Computed values

Y2ZrCu6 (space group P6/mmm) / PBEsol / formation energy -0.2 eV per atom
Al$_2$As$_3$In (space group Cmc2$_1$, orthorhombic), -0.75% uniaxial deformation along [001] / PBEsol / volume 24 Å³ per atom
Ga$_2$NbTa$_2$ (space group P4/mbm, tetragonal) / LDA / density of states within about 0.2 eV of the Fermi level 0.353 states/eV per atom
CuCdAlSe3 (space group Cm) / B3LYP / calculated smallest direct gap 1.711 eV
CoRh$_5$Sn$_4$Y$_4$ (space group Pm, monoclinic), in the Sc$_4$CoRh$_5$Sn$_4$ lattice / HSE06 / calculated band gap 0.0 eV
K$_2$O$_5$Sn$_2$ (space group C2/m, monoclinic) / LDA / electron effective mass 0.32 electron masses
CrPd$_6$Ru (space group P4/mmm, tetragonal) / MS-B86bl (remark: doubtful) / magnetic moment 0.5 μB per atom
HfTa (space group Pm-3m, cubic), -2.25% biaxial strain parallel to (001) / PBEsol / density of states within about 0.2 eV of the Fermi level 1.784 states/eV per atom / mean Fermi velocity 4.390 10⁵ m/s / mean in-plane stress, positive in tension -1.634 GPa